Computed values

| formula | case | functional | remark | ¹⁷O quadrupole coupling constant (C_Q) [MHz] | asymmetry η_Q of the quadrupole coupling tensor |
|---|---|---|---|---|---|
| amorphous InGaZnO4 (a-InGaZnO4) | O atom (of a hydroxyl; neighbours Ga at 1.89 Å (which has 4 O), In at 2.25 Å (6 O); H at 0.987 Å; 0.99 Å from the defect) at interstitial H (charge -1; as a hydroxyl; nearest metals Ga at 2.5 Å, Ga at 2.7 Å, In at 2.8 Å, Ga at 3.2 Å and Zn at 3.2 Å) | HSE06 on r2SCAN geometries | such values missed their lab check; a learned potential made the glass; it may ionize in a larger cell; metals trap two of the electrons, and in HSE06 such forms are almost never as stable as charge +1; includes a lasting rearrangement of the glass | 5.62 | 0.78 |